Simulation summary

| formula | space group | system | functional | surface formation energy [J/m^2] |
|---|---|---|---|---|
| InScZnO₄ | R3m | (112̄0) face, film thickness 6.8 Å | PBEsol | 1.10 |
| CsCrS₂ | R3̄m | (112̄0) face, film thickness 3.7 Å | r²SCAN | 0.23 |